Simulation summary

We ran r²SCAN+U on CrLiNa2F6 (space group P2_1/c) (remark: the magnetic order is undecided) and found that its net magnetic moment is 0.30 μB per atom.

We ran PBE on cadmium uranate (space group Cmmm) and found that its net magnetic moment is 0.00 μB per atom.

When SnMn4Te2 (space group P4/nmm) is calculated with r²SCAN+rVV10, the net magnetic moment is 0.00 μB per atom.

When ReMnO4 (space group P-1) is calculated with r²SCAN+U, the net magnetic moment is 0.00 μB per atom.